DFT results

V_Si near the interface of SiO$_2$ on the 4H polytype of SiC, (1$\bar{1}$00) face, 3.8 Å inside the 4H-SiC as measured from interface 2, site with 4 bonds to C by HISS (remark: one site in one model; shallow levels aren't counted; the defect moves or rebonds away from this site) → stable charge with the Fermi level at the VBM of 4H-SiC 2 e, stable charge with the Fermi level at the CBM of 4H-SiC -3 e